The sodium interstitial paired with a boron atom occupying a silicon lattice site in quartz (SiO₂) (P3₂21) (charge -1, spin 1/2, about C1 symmetry, nucleus: Na with 6 O at 2.14 to 2.49 Å, part of the defect, 3.02 Å from the atom with the most spin) was studied in HSE06 (remark: this charge is never the stable one; the isotropic part lacks core polarization), where its principal ²³Na hyperfine value (smallest in size) equals 5.07 MHz, its principal ²³Na hyperfine value (middle in size) equals 5.47 MHz and its principal ²³Na hyperfine value (largest in size) equals 6.88 MHz.